PBE gives Fe2CoPt intermetallic [R3m, no. 160] a magnetic moment of 1.87 μB/atom.